the reaction Ni(CH2CHCH2)(Cp)* → Ni(CH2CCH2)(Cp)* + H* on Ni-terminated δ-Ni2Si(100) (axes b < a < c) precovered with 1.9 CH2CHCH2 per nm² (slab area 1.05 × 10⁻¹⁴ cm² per cell) was studied in RPBE//rev-vdW-DF2 (remark: the layer rearranges into a higher form than its reference, and a lower one may exist; an adsorbate's ring lies on the surface, and has nearly left its metal; close to its periodic image, so may depend on the cell's size; DFT didn't follow the whole path; the reactant is unbound in this method, so this means little), where its transition-state energy relative to the adsorbed reactant equals 1.38 eV.

Within binary-encounter-Bethe (BEB) theory on Hartree-Fock orbitals with an ωB97M-V threshold, gaseous Ni(CO)2(py) (name: dicarbonyl(pyridine)nickel) (remark: not checked against measurements; its ionization threshold is unsure) is found to have a Maxwellian-averaged ionization rate coefficient at an electron temperature of 2 eV of 7.3e-16 m³/s and a Maxwellian-averaged ionization rate coefficient at an electron temperature of 3 eV of 4.2e-15 m³/s.

Within r2SCAN, an O atom (bonded to 4 In; 3.46 Å from the defect) at an O vacancy holding one H (charge +1; as H on metal; the missing O was bonded to 4 In; nearest metals In at 2.0 Å, In at 2.4 Å, In at 2.5 Å, In at 2.7 Å and Zn at 3.1 Å) in indium zinc oxide (amorphous, 5 In per 1 Zn) (remark: such values missed their lab check; a learned potential made the glass) is found to have a ¹⁷O quadrupole coupling C_Q (eQV_zz/h) of -3.10 MHz and an asymmetry parameter η of the electric field gradient tensor of 0.24.

The C$_{N}$-C$_{N}$ complex in hexagonal BN (at the measured lattice, charge -1, spin 1/2, about C2v symmetry, nucleus: C with 3 B at 1.48 to 1.50 Å, part of the defect and with the most spin, mean of 2 alike) was studied in r²SCAN on HSE06 geometries (remark: in a test radical the isotropic part was over 25% off the all-electron value), where its carbon-13 contact hyperfine coupling equals 36.9 MHz and its dipolar ¹³C hyperfine coupling constant T (A∥ = a$_{iso}$ + 2T) equals 31.7 MHz.